PBEsol on HSE06 geometries predicts that an oxygen–hafnium divacancy in ferroelectric orthorhombic HfO2 (charge -3, spin 1/2, on the O site with 3 Hf at a mean 2.10 Å, about C1 symmetry, nucleus: Hf with 6 O at 2.01 to 2.24 Å, 3.5 Å from the atom with the most spin) (remark: hardly checked against measurements for such a metal; the electron may be partly the host's own; the orbital term is left out, and may be large; the isotropic part lacks core polarization) has an A_iso(¹⁷⁷Hf) of 152 MHz and a dipolar ¹⁷⁷Hf hyperfine coupling constant T (A∥ = a_iso + 2T) of 12.4 MHz.